According to DFT-r2SCAN, GaN (P63mc) with In on 6.25% of the Ga sites (2.7×10²¹ cm⁻³) (periodic array of neutral dopants, at the undoped r2SCAN lattice, no spin-orbit coupling) (remark: not checked against measurements) has a CB velocity ratio (doped/undoped, corrected for zone folding, at the EF expected for 1 e⁻ per dopant) of 0.98, a Bloch spectral weight of the unfolded CB where EF would lie if each dopant donated one electron of 96 %, an In character of the conduction band at the Fermi level corresponding to one electron per dopant of 6.1 % and a wavefunction weight of the undoped conduction band on the replaced atom, at the nominal Fermi level for one electron per impurity atom of 2.2 %.
According to DFT-r2SCAN, GaP (F-43m) with Mg on 6.25% of the Ga sites (1.5×10²¹ cm⁻³) (periodic array of neutral dopants, at the undoped r2SCAN lattice, no spin-orbit coupling) (remark: not checked against measurements) has a relative band velocity at EF (doped/undoped, with the dopant-array band-folding correction) of 0.91, a spectral weight of the unfolded band at the Fermi surface of 84 %, a Mg-projected weight of the band at EF of 1.2 % and a projection of the pristine host band onto the atom the dopant replaces, at the Fermi surface of 1.8 %.
According to TASK on r2SCAN geometries, BAs:Zn (F-43m, [Zn] = 1.1×10²¹ cm⁻³, 3.12% of the B sublattice) (periodic array of neutral dopants, at the undoped r2SCAN lattice, no spin-orbit coupling) (remark: not checked against measurements) has a relative band velocity at EF (doped/undoped, with the dopant-array band-folding correction) of 0.95, a spectral weight of the unfolded band at the Fermi surface of 77 %, a Zn-projected weight of the band at EF of 6.6 % and a projection of the pristine host band onto the atom the dopant replaces, at the Fermi surface of 1.3 %.
According to TASK on r2SCAN geometries, P63mc InN containing 2.0×10²¹ cm⁻³ of C_In substitutional defects (6.25% of In sites) (periodic array of neutral dopants, at the undoped r2SCAN lattice, site symmetry m, no spin-orbit coupling) (remark: not checked against measurements; the host is distorted throughout the cell; the mass is rough, as the band is strongly mixed) has a relative band velocity at EF (doped/undoped, with the dopant-array band-folding correction) of 0.83.
According to TASK on r2SCAN geometries, ZnTe:I (F-43m, [I] = 1.1×10²¹ cm⁻³, 6.25% of the Te sublattice) (periodic array of neutral dopants, at the undoped r2SCAN+rVV10 lattice, no spin-orbit coupling) (remark: not checked against measurements) has a relative band velocity at EF (doped/undoped, with the dopant-array band-folding correction) of 0.97, a spectral weight of the unfolded band at the Fermi surface of 95 %, an I-projected weight of the band at EF of 3.8 % and a projection of the pristine host band onto the atom the dopant replaces, at the Fermi surface of 2.9 %.
At the LAK on r2SCAN geometries level, cubic SrTiO3 (Pm-3m) with a 6.25% Ta fraction on the Ti sublattice (1.0×10²¹ cm⁻³) (periodic array of neutral dopants, at the undoped r2SCAN lattice, no spin-orbit coupling) (remark: not checked against measurements; forms that distort the whole host were lower) shows a relative band velocity at EF (doped/undoped, with the dopant-array band-folding correction) of 1.01, a spectral weight of the unfolded band at the Fermi surface of 99 %, a Ta-projected weight of the band at EF of 2.6 % and a projection of the pristine host band onto the atom the dopant replaces, at the Fermi surface of 6.1 %.
According to HSE06 on r2SCAN geometries, Cd-site-doped CdTe (F-43m) with 4.5×10²⁰ Na atoms per cm³ (3.12% of that sublattice) (periodic array of neutral dopants, at the undoped r2SCAN+rVV10 lattice, no spin-orbit coupling) (remark: not checked against measurements) has a relative band velocity at EF (doped/undoped, with the dopant-array band-folding correction) of 0.96, a spectral weight of the unfolded band at the Fermi surface of 94 %, a Na-projected weight of the band at EF of 0.1 % and a projection of the pristine host band onto the atom the dopant replaces, at the Fermi surface of 0.5 %.
At the LAK on r2SCAN geometries level, ZnS in the cubic F-43m structure with 3.12% of the Zn atoms replaced by In (8.0×10²⁰ cm⁻³) (periodic array of neutral dopants, at the undoped r2SCAN lattice, no spin-orbit coupling) (remark: not checked against measurements) shows a CB velocity ratio (doped/undoped, corrected for zone folding, at the EF expected for 1 e⁻ per dopant) of 0.94, a Bloch spectral weight of the unfolded CB where EF would lie if each dopant donated one electron of 79 %, an In character of the conduction band at the Fermi level corresponding to one electron per dopant of 2.5 % and a wavefunction weight of the undoped conduction band on the replaced atom, at the nominal Fermi level for one electron per impurity atom of 1.4 %.